DFT results

Within rVV10, Nb2WReSe8 (Pmm2) is found to have a DOS within ~0.4 eV of E_F of 0.528 states/eV per atom, a spin polarization P close to the Fermi level of 1.55 % and a largest local spin magnetic moment μ_spin of 0.130 μ_B.
Within r²SCAN, ZrNbPt12Sb2 (I4/mmm) is found to have a DOS within ~0.4 eV of E_F of 0.585 states/eV per atom, a Hill shear modulus of 55.23 GPa, a Hill Young's modulus E_H of 152.8 GPa, a C11 of 271.6 GPa, a C12 of 189.3 GPa and a C13 of 186.3 GPa.
TaNb3Fe8 (R3m) (in the ferromagnetic phase) was studied in r²SCAN, where its DOS within ~0.4 eV of E_F equals 0.955 states/eV per atom, its spin polarization P close to the Fermi level equals 30.90 % and its largest local spin magnetic moment μ_spin equals 2.508 μ_B.
V4WCr3N4 (Amm2) (at the lattice parameters of Nb4WCr3N4) was studied in r²SCAN, where its DOS within ~0.4 eV of E_F equals 0.647 states/eV per atom.